rhombohedral ErY3S6 (space group R-3, #148) by r²SCAN+rVV10 (remark: 4f levels left out) -> calculated E_g^dir 3.02 eV